First-principles data

When COS adsorbed on Ir(111), with a quarter layer of O in fcc hollows (2×2) (coverage 0.98 per nm², intact) is calculated with r2SCAN+rVV10 (remark: at best metastable, as a reacted form is lower in r2SCAN+rVV10), the shortest S-Ir bond length between adsorbate and surface is 2.29 angstrom, the shortest C-Ir bond length between adsorbate and surface is 2.11 angstrom, the largest-magnitude change in S-C bond length on adsorption (signed) is 0.214 angstrom and the largest-magnitude change in C-O bond length on adsorption (signed) is 0.028 angstrom.